orthorhombic platinum nickel silicide (PtNiSi2) in Pmn21, orthorhombic, (010) facet, 10.8 Å film by PBE => average nearest-neighbor distance ⟨dNN⟩ 2.349 angstrom, film thickness measured between the outermost atomic centers 9.703 angstrom, min. internuclear distance 2.297 angstrom
ZrPtSi2 in Pmn21, (110) surface, 10.0 Å film by PBE => average nearest-neighbor distance ⟨dNN⟩ 2.512 angstrom, film thickness measured between the outermost atomic centers 9.009 angstrom, min. internuclear distance 2.391 angstrom
monoclinic ordered Al0.5Ga0.5P0.5As0.25Sb0.25(010) slab in Cm, monoclinic, 4.0 Å film by PBEsol => average nearest-neighbor distance ⟨dNN⟩ 2.353 angstrom, film thickness measured between the outermost atomic centers 3.117 angstrom, min. internuclear distance 2.287 angstrom
In3P2Sb in Imm2, (010) surface, 12.9 Å film by r2SCAN => average nearest-neighbor distance ⟨dNN⟩ 2.592 angstrom, film thickness measured between the outermost atomic centers 11.30 angstrom, min. internuclear distance 2.542 angstrom
rhombohedral Ag-Al compound AgAl(11-20) slab in R-3m, rhombohedral, 5.9 Å film by PBE => average nearest-neighbor distance ⟨dNN⟩ 2.665 angstrom, film thickness measured between the outermost atomic centers 4.351 angstrom, min. internuclear distance 2.636 angstrom
hexagonal silver arsenide (Ag3As) in P63/mmc, hexagonal, (0001) facet, 7.2 Å film by PBE => average nearest-neighbor distance ⟨dNN⟩ 2.923 angstrom, film thickness measured between the outermost atomic centers 4.912 angstrom, min. internuclear distance 2.887 angstrom
orthorhombic Ni-Cu-Al compound NiCuAl(010) slab in Imm2, orthorhombic, 5.0 Å film by PBE => average nearest-neighbor distance ⟨dNN⟩ 2.481 angstrom, film thickness measured between the outermost atomic centers 3.263 angstrom, min. internuclear distance 2.442 angstrom
tetragonal BiLaOSe2(100) slab in P4/nmm, tetragonal, 6.2 Å film by PBEsol => average nearest-neighbor distance ⟨dNN⟩ 2.535 angstrom, film thickness measured between the outermost atomic centers 4.208 angstrom, min. internuclear distance 2.237 angstrom
monoclinic Co-Al-Bi compound Co2AlBi(001) slab in P21, monoclinic, 15.0 Å film by PBE => average nearest-neighbor distance ⟨dNN⟩ 2.432 angstrom, film thickness measured between the outermost atomic centers 15.37 angstrom, min. internuclear distance 2.306 angstrom
hexagonal LiNa2O4Sb(11-20) slab in P-6m2, hexagonal, 3.6 Å film by PBEsol => average nearest-neighbor distance ⟨dNN⟩ 1.990 angstrom, film thickness measured between the outermost atomic centers 3.320 angstrom, min. internuclear distance 1.847 angstrom
sodium indium gallium oxide (NaIn2Ga3O6), freestanding sheet by PBE => average nearest-neighbor distance ⟨dNN⟩ 1.969 angstrom, z_max − z_min of the atomic positions 3.729 angstrom, unit-cell parameter a 5.609 angstrom, average nearest-neighbor distance around In (CN = 3) 2.249 angstrom, average nearest-neighbor distance around Na (CN = 3) 2.267 angstrom
tetragonal titanium niobium nitride (Ti3Nb2N5) in I4/mmm, tetragonal, (110) facet, 8.6 Å film by PBEsol => average nearest-neighbor distance ⟨dNN⟩ 2.065 angstrom, film thickness measured between the outermost atomic centers 6.930 angstrom, min. internuclear distance 1.955 angstrom
tetragonal ordered Sn0.5Ge0.5O2(110) slab in I41md, tetragonal, 7.0 Å film by PBE => average nearest-neighbor distance ⟨dNN⟩ 1.912 angstrom, film thickness measured between the outermost atomic centers 6.719 angstrom, min. internuclear distance 1.834 angstrom
B1 OZn(110) slab, 10.7 Å film by PBE => average nearest-neighbor distance ⟨dNN⟩ 2.097 angstrom, film thickness measured between the outermost atomic centers 9.073 angstrom, min. internuclear distance 2.051 angstrom
rhombohedral zirconium ruthenium nitride (ZrRuN2) in R-3m, rhombohedral, (11-20) facet, 10.0 Å film by PBE => average nearest-neighbor distance ⟨dNN⟩ 2.129 angstrom, film thickness measured between the outermost atomic centers 8.232 angstrom, min. internuclear distance 2.091 angstrom
orthorhombic tantalum oxide (Ta2O5) in Cmmm, orthorhombic, (010) facet, 19.5 Å film by PBEsol => average nearest-neighbor distance ⟨dNN⟩ 1.931 angstrom, film thickness measured between the outermost atomic centers 17.52 angstrom, min. internuclear distance 1.880 angstrom
BiSSbTe2, freestanding sheet by r2SCAN => average nearest-neighbor distance ⟨dNN⟩ 2.898 angstrom, z_max − z_min of the atomic positions 6.978 angstrom, unit-cell parameter a 4.216 angstrom, unit cell dimension b 7.356 angstrom, average nearest-neighbor distance around S (CN = 6) 2.993 angstrom
trigonal zirconium titanium nitride (Zr2TiN3) in P-3m1, trigonal, (10-10) facet, 10.9 Å film by PBEsol => average nearest-neighbor distance ⟨dNN⟩ 2.103 angstrom, film thickness measured between the outermost atomic centers 9.706 angstrom, min. internuclear distance 1.916 angstrom
hexagonal CGe in P63/mmc, hexagonal, freestanding sheet, 5 layers by rev-vdW-DF2 => average nearest-neighbor distance ⟨dNN⟩ 1.866 angstrom, z_max − z_min of the atomic positions 14.46 angstrom, mean interlayer distance 3.609 angstrom
orthorhombic tantalum vanadium oxide (TaVO4) in Cmmm, orthorhombic, (100) facet, 6.6 Å film by PBEsol => average nearest-neighbor distance ⟨dNN⟩ 1.877 angstrom, film thickness measured between the outermost atomic centers 6.030 angstrom, min. internuclear distance 1.776 angstrom
MgAgAs-type AuLuSn(110) slab, 4.6 Å film by PBEsol => average nearest-neighbor distance ⟨dNN⟩ 2.750 angstrom, film thickness measured between the outermost atomic centers 2.522 angstrom, min. internuclear distance 2.696 angstrom
orthorhombic ordered NbAs0.5P0.5(010) slab in Imm2, orthorhombic, 6.8 Å film by LDA => average nearest-neighbor distance ⟨dNN⟩ 2.483 angstrom, film thickness measured between the outermost atomic centers 5.511 angstrom, min. internuclear distance 2.442 angstrom
tetragonal tin copper oxide (SnCuO2) in P4mm, tetragonal, freestanding sheet, 2 layers by PBE+D3(BJ) => average nearest-neighbor distance ⟨dNN⟩ 2.020 angstrom, z_max − z_min of the atomic positions 5.917 angstrom, mean interlayer distance 4.372 angstrom
double perovskite LiO6ReSr2(100) slab in I4/m, tetragonal, 5.5 Å film by PBEsol => average nearest-neighbor distance ⟨dNN⟩ 1.888 angstrom, film thickness measured between the outermost atomic centers 5.632 angstrom, min. internuclear distance 1.751 angstrom
WC-type MoP(11-20) slab, 4.8 Å film by PBEsol => average nearest-neighbor distance ⟨dNN⟩ 2.393 angstrom, film thickness measured between the outermost atomic centers 3.676 angstrom, min. internuclear distance 2.332 angstrom
hexagonal IMoP in P63mc, hexagonal, freestanding sheet, 4 layers by PBE+D3(BJ) => average nearest-neighbor distance ⟨dNN⟩ 2.551 angstrom, z_max − z_min of the atomic positions 22.12 angstrom, mean interlayer distance 6.205 angstrom
trigonal ordered Hf0.25Zr0.75S2 in P-3m1, trigonal, freestanding sheet, 2 layers by PBE+D3(BJ) => average nearest-neighbor distance ⟨dNN⟩ 2.549 angstrom, z_max − z_min of the atomic positions 8.665 angstrom, mean interlayer distance 5.749 angstrom
rutile O2W(100) slab, 7.5 Å film by PBE => average nearest-neighbor distance ⟨dNN⟩ 1.948 angstrom, film thickness measured between the outermost atomic centers 7.599 angstrom, min. internuclear distance 1.896 angstrom
monoclinic magnesium titanium oxide (Mg2Ti3O8) in C2/m, monoclinic, (100) facet, 9.7 Å film by PBE => average nearest-neighbor distance ⟨dNN⟩ 1.889 angstrom, film thickness measured between the outermost atomic centers 7.668 angstrom, min. internuclear distance 1.824 angstrom
monoclinic hafnium cobalt nickel silicide (HfCoNiSi2) in C2/m, monoclinic, (010) facet, 7.4 Å film by r2SCAN => average nearest-neighbor distance ⟨dNN⟩ 2.314 angstrom, film thickness measured between the outermost atomic centers 5.951 angstrom, min. internuclear distance 2.173 angstrom
tetragonal vanadium niobium oxide (VNbO4) in I41md, tetragonal, (110) facet, 4.7 Å film by PBEsol => average nearest-neighbor distance ⟨dNN⟩ 1.852 angstrom, film thickness measured between the outermost atomic centers 4.449 angstrom, min. internuclear distance 1.835 angstrom
rhombohedral ordered ZnS0.2Se0.8(11-20) slab in R3m, rhombohedral, 4.0 Å film by PBE => average nearest-neighbor distance ⟨dNN⟩ 2.362 angstrom, film thickness measured between the outermost atomic centers 2.457 angstrom, min. internuclear distance 2.268 angstrom